Compound; Symmetry; Theory; Result
monoclinic ordered Hf2.5Zr0.5Fe; Cm; SevenNet-0 (machine-learned potential); "Voigt–Reuss–Hill shear modulus 11.80 GPa; VRH Young's modulus 34.02 GPa; maximum zone-centre phonon frequency ω_max of the modelled cell 194.0 cm-1; energy relative to the composition-weighted average of Zr3Fe and Hf3Fe in their Cmcm forms -0.072 meV per atom; VRH Poisson's ratio 0.442; polycrystalline P-wave velocity 3.117 km/s"
monoclinic La4Pd2Sn5; C2/m; PET-OMAD-S (machine-learned potential); "Voigt–Reuss–Hill shear modulus 30.65 GPa; VRH Young's modulus 79.59 GPa; VRH Poisson's ratio 0.298; polycrystalline P-wave velocity 3.699 km/s; speed of sound (shear waves, polycrystal) 1.983 km/s; elastic Debye temperature θ_D 221.5 K"
monoclinic Cd2Hg4S3Se3; Cm; optPBE-vdW; "Voigt–Reuss–Hill shear modulus 12.53 GPa; VRH Young's modulus 34.46 GPa; VRH Poisson's ratio 0.375"
PbRu2O6; P-31m; DFT (PBEsol); "Voigt–Reuss–Hill shear modulus 43.35 GPa; VRH Young's modulus 113.0 GPa; elastic constant C11 225.3 GPa; elastic constant C12 126.7 GPa; elastic constant C13 60.53 GPa; elastic constant C33 81.12 GPa"
orthorhombic Ba3Au3Ag2; Cmcm; MACE-MPA-0 (machine-learned potential); "Voigt–Reuss–Hill shear modulus 13.13 GPa; VRH Young's modulus 33.83 GPa; VRH Poisson's ratio 0.289; polycrystalline P-wave velocity 2.349 km/s; speed of sound (shear waves, polycrystal) 1.280 km/s; elastic Debye temperature θ_D 134.5 K"
tetragonal CaAuBi2; I4/mmm; PET-OMAD-S (machine-learned potential); "Voigt–Reuss–Hill shear modulus 11.79 GPa; VRH Young's modulus 32.90 GPa; elastic constant C11 74.39 GPa; elastic constant C12 41.00 GPa; elastic constant C13 45.17 GPa; elastic constant C33 63.05 GPa"
tetragonal Al2Te5; I4/m; r2SCAN meta-GGA; "Voigt–Reuss–Hill shear modulus 17.55 GPa; VRH Young's modulus 37.41 GPa; elastic constant C11 34.60 GPa; elastic constant C12 -9.03 GPa; elastic constant C13 7.97 GPa; elastic constant C33 63.83 GPa"
AlIn5P2As3Sb; Pm; DFT (PBEsol); "Voigt–Reuss–Hill shear modulus 28.53 GPa; VRH Young's modulus 73.59 GPa; maximum zone-centre phonon frequency ω_max of the modelled cell 355.4 cm-1; energy relative to the composition-weighted average of In6P2As3Sb and Al6P2As3Sb in their Pmm2 forms 5.476 meV per atom; VRH Poisson's ratio 0.290; empirically predicted hardness H_V 4.308 GPa"
LaYO4; Cm; MACE-MPA-0 (machine-learned potential); "Voigt–Reuss–Hill shear modulus 46.56 GPa; VRH Young's modulus 125.5 GPa; VRH Poisson's ratio 0.347; polycrystalline P-wave velocity 5.958 km/s; speed of sound (shear waves, polycrystal) 2.884 km/s; elastic Debye temperature θ_D 396.4 K"
monoclinic CsI2; C2/m; CAM-B3LYP; "Voigt–Reuss–Hill shear modulus 1.62 GPa; VRH Young's modulus 4.46 GPa; VRH Poisson's ratio 0.373; polycrystalline P-wave velocity 1.526 km/s; speed of sound (shear waves, polycrystal) 0.688 km/s; elastic Debye temperature θ_D 58.24 K"
orthorhombic La2Cu4AsP2; C222_1; PET-OMat-S (machine-learned potential); "Voigt–Reuss–Hill shear modulus 33.37 GPa; VRH Young's modulus 89.23 GPa; maximum zone-centre phonon frequency ω_max of the modelled cell 359.7 cm-1; energy relative to the composition-weighted average of La2Cu4P3 and La2Cu4As3 in their I-4m2 forms -5.945 meV per atom; VRH Poisson's ratio 0.337; polycrystalline P-wave velocity 4.496 km/s"
tetragonal lithium selenate; P4_122; MACE-MPA-0+D3(BJ) (machine-learned potential); "Voigt–Reuss–Hill shear modulus 44.32 GPa; VRH Young's modulus 113.6 GPa; elastic constant C11 153.2 GPa; elastic constant C12 35.43 GPa; elastic constant C13 69.81 GPa; elastic constant C33 123.4 GPa"